DFT results

At the DFT (r2SCAN) level, CsLiMnTe2 (I-4m2) (-0.8% biaxial strain in the (001) plane) (remark: not the ground state; without LO-TO splitting) shows a highest zone-center phonon frequency of 317 cm-1.